DFT results

Task: estimate the EAM (force field) result for AgTi2 in I4/mmm, No. 139 (+1.5% uniaxial strain along [100]).
Answer: energy relative to the unstrained cell 1.139 meV/atom and uniaxial stress, positive in tension 1.216 GPa

Q: What does EAM (force field) give for AgNiPd6 in P4/mmm, No. 123 (+0.5% uniaxial strain along [001])?
A: The energy relative to the unstrained cell is 0.088 meV/atom and the uniaxial stress, positive in tension is 0.388 GPa.

Q: What does MACE-MPA-0 (machine-learned potential) give for Al4InAs4Sb in R3m, No. 160 (-1% biaxial strain in the (0001) plane)?
A: The energy relative to the unstrained cell is 2.072 meV/atom and the mean in-plane stress, positive in tension is -1.314 GPa.

Q: What does GFN1-xTB (tight binding) give for 2H-GeC (-1.5% biaxial strain in the (0001) plane)?
A: The energy relative to the unstrained cell is 7.072 meV/atom and the mean in-plane stress, positive in tension is -6.227 GPa.

Task: estimate the r²SCAN result for InLa2O2 in I4/mmm, No. 139 (+1.6% biaxial strain in the (001) plane).
Answer: energy relative to the unstrained cell 3.313 meV/atom and mean in-plane stress, positive in tension 0.803 GPa

Task: estimate the PET-OMat-S (machine-learned potential) result for a 2D sheet of ordered Hf0.75Ti0.25S2 (+3% biaxial strain in its plane).
Answer: energy relative to the unstrained cell 18.44 meV/atom and mean in-plane stress, positive in tension 2.472 N/m

Q: What does PET-MAD-S 1.6 (machine-learned potential) give for SnPb2Si13 in P-42m (+2.4% biaxial strain in the (001) plane, other dimensions held)?
A: The energy relative to the unstrained cell is 13.10 meV/atom and the mean in-plane stress, positive in tension is 3.611 GPa.

Q: What does CHGNet 0.3.0 (machine-learned potential) give for Gd2B3C2 in Cmmm (+1.5% uniaxial strain along [001], other dimensions held)?
A: The energy relative to the unstrained cell is 1.757 meV/atom and the uniaxial stress, positive in tension is 2.996 GPa.

Q: What does PET-OMAD-S (machine-learned potential) give for Cu4CaSrO4 in I-4m2, No. 119 (+4.5% shear strain between [100] and [001])?
A: The energy relative to the unstrained cell is 1.606 meV/atom and the shear stress is 1.106 GPa.

Q: What does PET-OMat-S (machine-learned potential) give for HfFeBC in P4/nmm (+4.5% biaxial strain in the (001) plane, other dimensions held) (remark: not the ground state)?
A: The energy relative to the unstrained cell is 65.07 meV/atom and the mean in-plane stress, positive in tension is 20.06 GPa.

Task: estimate the PET-OMAD-S (machine-learned potential) result for Al5CuRu4 in P4/mmm, No. 123 (-1.5% uniaxial strain along [100]).
Answer: energy relative to the unstrained cell 1.721 meV/atom and uniaxial stress, positive in tension -2.854 GPa

Task: estimate the r²SCAN result for Sc6RuTe2 in P-62m (-2.25% uniaxial strain along [1-100]).
Answer: energy relative to the unstrained cell -1.260 meV/atom and uniaxial stress, positive in tension -1.023 GPa

Q: What does r²SCAN give for CoVGe in Pnma, No. 62 (+2% biaxial strain in the (100) plane, other dimensions held) (remark: doubtful)?
A: The energy relative to the unstrained cell is 14.52 meV/atom.

Task: estimate the vdW-DF2 result for InCdRbI4Br2 in C2, No. 5 (+1.5% biaxial strain in the (001) plane, other dimensions held) (remark: doubtful: it relaxed to a cell whose proportions differ from the given one's by over 8%).
Answer: energy relative to the unstrained cell 2.000 meV/atom and mean in-plane stress, positive in tension 0.530 GPa

Task: estimate the PET-OMAD-S (machine-learned potential) result for Cd2GeSiN4 in I-42m, No. 121 (-1.5% biaxial strain in the (001) plane).
Answer: energy relative to the unstrained cell 4.525 meV/atom and mean in-plane stress, positive in tension -3.985 GPa

Task: estimate the PET-OMAD-S (machine-learned potential) result for BaAl4 in I4/mmm (-1.5% biaxial strain in the (001) plane).
Answer: energy relative to the unstrained cell 2.902 meV/atom and mean in-plane stress, positive in tension -1.386 GPa

Task: estimate the PET-OMat-S (machine-learned potential) result for CrZr6Sb2 in P-62m, No. 189 (-1.5% uniaxial strain along [1-100]).
Answer: energy relative to the unstrained cell 1.547 meV/atom and uniaxial stress, positive in tension -1.622 GPa

Task: estimate the r²SCAN result for Cd3Ag2Au4 in C2/m, No. 12 (-2.4% biaxial strain in the (010) plane) (remark: doubtful).
Answer: energy relative to the unstrained cell 9.251 meV/atom

Q: What does r²SCAN+D3(BJ) give for SbAlCl6 in C2/m, No. 12 (+1% biaxial strain in the (010) plane, other dimensions held)?
A: The energy relative to the unstrained cell is -0.084 meV/atom and the mean in-plane stress, positive in tension is 0.168 GPa.

Q: What does GGA-PBEsol give for Sn5S2Se2Te in R3m, No. 160 (-0.8% biaxial strain in the (10-10) plane)?
A: The energy relative to the unstrained cell is 0.940 meV/atom and the mean in-plane stress, positive in tension is -0.674 GPa.

Q: What does rev-vdW-DF2 give for HfTe5 in Cmcm, No. 63 (-1.5% uniaxial strain along [100])?
A: The energy relative to the unstrained cell is 1.249 meV/atom and the uniaxial stress, positive in tension is -0.896 GPa.

Q: What does rev-vdW-DF2 give for ordered GaTe0.5S0.5 in R3m, No. 160 (-3% uniaxial strain along [1-100])?
A: The energy relative to the unstrained cell is 5.555 meV/atom and the uniaxial stress, positive in tension is -2.207 GPa.

Q: What does DFT-LDA give for SnGeSeTe in R3m, No. 160 (+2% biaxial strain in the (10-10) plane)?
A: The energy relative to the unstrained cell is 4.844 meV/atom and the mean in-plane stress, positive in tension is 1.543 GPa.

Q: What does GGA-PBEsol give for CdZnFr2As2 in P-6m2, No. 187 (+1.5% biaxial strain in the (0001) plane)?
A: The energy relative to the unstrained cell is 4.140 meV/atom and the mean in-plane stress, positive in tension is 1.324 GPa.